compound	space group	theory	result
Mo2V2S3Te5	P3m1	HSE06 hybrid DFT	calculated band-gap energy 0.00 eV
Hg2Mg3Se5	No. 160	r2SCAN meta-GGA	enthalpy of formation -0.97 eV per atom
GaPbIO6	No. 149	MACE-MPA-0 (machine-learned potential)	volume per atom 14.6 A^3/atom
Al2SSe2	I41md	HSE06 hybrid DFT	volume per atom 27.4 A^3/atom